DFT results

Calculations on the reaction Mo(CO)6 → Mo(CO)5* + CO at a full inhibitor layer of (dimethylamino)dimethyl(octyl)silane (bound by SiMe2(nOct)(NMe2) + H* → SiC10H23* + C2H7N; 2.8 per nm²) on amorphous SiO$_{2}$ surface bearing 4.1 OH groups per nm² (supercell area of 1.45 nm²) with r2SCAN+rVV10 (remark: not checked against measurements; one patch of a glass that a learned potential made; the slab has a lower form) yield a ΔE$_{r}$ for forming the adsorbed products from the non-interacting reactants of 2.03 eV.

Calculations on the reaction O-H* + SiMe2(C2H4CF3)(NMe2) → O-SiMe2(C2H4CF3)* + HNMe2 (SiMe2(C2H4CF3)(NMe2) = (dimethylamino)dimethyl(3,3,3-trifluoropropyl)silane) on amorphous HfO2 with 6.7 OH per nm² (1.19 nm² cell) with ωB97M-V//r2SCAN+rVV10 (remark: not checked against measurements; one patch of a glass that a learned potential made) yield a ΔE$_{rxn}$ (separated reactants → separated products) of -1.44 eV.

With rev-vdW-DF2//r2SCAN+rVV10, we obtain for the reaction Ru(EtCp)2 → C14H17Ru* + H* (by C-H scission, on the surface's metal atoms; Ru(EtCp)2 = bis(ethylcyclopentadienyl)ruthenium) at a full inhibitor layer of (dimethylamino)trimethylsilane (bound by SiMe3(NMe2) → SiC3H9* + C2H6N*; 1.1 per nm²) on Mo(110) with a (2×1) overlayer of 0.5 ML O in threefold hollow sites (supercell area of 1.82 nm²) (remark: not checked against measurements; the inhibitors move aside, over an unknown barrier) a ΔE$_{r}$ for forming the adsorbed products from the non-interacting reactants of 0.27 eV.

With optB88-vdW//r2SCAN+rVV10, we obtain for the reaction RuO4 → RuO3* + O* at a full inhibitor layer of methanethiol (bound by MeSH → CH3S* + ½ H2; 6.2 per nm²) on pristine TiN(100) (supercell area of 1.78 nm²) (remark: not checked against measurements; includes a rearrangement of the surface) a ΔE$_{r}$ for forming the adsorbed products from the non-interacting reactants of -4.58 eV.

With rev-vdW-DF2//r2SCAN+rVV10, we obtain for the reaction Ir(MeCp)(chd) → Ir(MeCp)* + chd* (Ir(MeCp)(chd) = (1,3-cyclohexadiene)(methylcyclopentadienyl)iridium) on clean Ru(0001) (supercell area of 1.01 nm²) (remark: not checked against measurements) an annealed-surface reaction energy, separated reactants to adsorbed products of -3.75 eV.

With optB88-vdW//r2SCAN+rVV10, we obtain for the reaction SiH3(NSi2H6) → SiH2(NSi2H6)* + H* at a full inhibitor layer of aniline (bound by aniline → C6H6N* + ½ H2; 5.4 per nm²), less one molecule per cell, on clean Cu(111) (supercell area of 1.48 nm²) (remark: not checked against measurements) a ΔE$_{r}$ for forming the adsorbed products from the non-interacting reactants of 0.09 eV.

With HSE06-D3(BJ)//r2SCAN+rVV10, we obtain for the reaction Ru(tmm)(CO)3 → Ru(tmm)(CO)2* + CO (Ru(tmm)(CO)3 = tricarbonyl(trimethylenemethane)ruthenium) at a full inhibitor layer of bis(dimethylamino)dimethylsilane (bound by SiMe2(NMe2)2 + H* → SiC4H12N* + C2H7N; 2.0 per nm²), less one molecule per cell, on Mo native oxide, modeled as a-MoO$_{3}$ with 4.1 OH/nm² (supercell area of 1.46 nm²) (remark: not checked against measurements; one patch of a glass that a learned potential made) a ΔE$_{r}$ for forming the adsorbed products from the non-interacting reactants of 0.66 eV and a ΔE$_{rxn}$ (separated reactants → separated products) of 0.85 eV.

Calculations on the reaction C2H5O* → C2H4 + OH* at a full inhibitor layer of ethanol (bound by EtOH → C2H5O* + H*; 5.1 per nm²) on bare C54-TiSi2(001) (1.57 nm² cell) with r2SCAN+rVV10 (remark: this method missed its lab check on layers' densities and losses; the slab has a lower form) yield an energy of reaction to the adsorbed products of 0.78 eV, a reaction energy including product desorption of 1.20 eV and an energy required to desorb the gaseous product of 0.42 eV.

Calculations on the reaction Al(iBu)3 → Al(iBu)2* + iBu* (Al(iBu)3 = triisobutylaluminium) at a full inhibitor layer of (dimethylamino)trimethylsilane (bound by SiMe3(NMe2) → SiC5H14N* + ½ H2; 2.0 per nm²) on clean W(110) (supercell area of 1.48 nm²) with rev-vdW-DF2//r2SCAN+rVV10 (remark: not checked against measurements; the inhibitors move aside, over an unknown barrier) yield a ΔE$_{r}$ for forming the adsorbed products from the non-interacting reactants of 1.01 eV.

Calculations on the reaction O-H* + Ru(C6H6)(chd) → O-Ru(C6H6)(chd·H)* (Ru(C6H6)(chd) = (benzene)(1,3-cyclohexadiene)ruthenium) on amorphous Al$_{2}$O$_{3}$ surface bearing 7.2 OH groups per nm² (supercell area of 1.11 nm²) with HSE06-D3(BJ)//r2SCAN+rVV10 (remark: not checked against measurements; one patch of a glass that a learned potential made; other bonds change too; the slab has a lower form) yield an annealed-surface reaction energy, separated reactants to adsorbed products of -1.10 eV.

Calculations on the reaction N-H* + MoCp2H2 → N-MoH(C5H5)2* + H2 (MoCp2H2 = bis(cyclopentadienyl)dihydridomolybdenum) at a full inhibitor layer of acetic acid (bound by AcOH + NH2* → C2H3O2* + NH3; 4.3 per nm²) on NH$_{2}$/NH-terminated amorphous Si$_{3}$N$_{4}$ (4.3 NH$_{2}$/nm², 4.3 NH/nm²) (supercell area of 1.16 nm²) with r2SCAN+rVV10 (remark: not checked against measurements; its edge-sharing tetrahedra may be unusually reactive; one patch of a glass that a learned potential made; the slab has a lower form) yield a ΔE$_{r}$ for forming the adsorbed products from the non-interacting reactants of 1.00 eV.

With rev-vdW-DF2//r2SCAN+rVV10, we obtain for the reaction Si3H8 → Si2H5* + SiH3* on clean Si$_{0.5}$Ge$_{0.5}$(100)-p(2×2) with buckled dimers (supercell area of 1.22 nm²) (remark: not checked against measurements; one random arrangement of the alloy) a ΔE$_{r}$ for forming the adsorbed products from the non-interacting reactants of -2.14 eV.

Calculations on the reaction NiCp2 → NiC10H10* (in which the surface's Si-Si bond parts; NiCp2 = bis(cyclopentadienyl)nickel) on Si(100)-(2×1):H with one H per dimer atom (supercell area of 1.18 nm²) with HSE06-D3(BJ)//r2SCAN+rVV10 (remark: not checked against measurements) yield a ΔE$_{r}$ for forming the adsorbed products from the non-interacting reactants of -0.52 eV.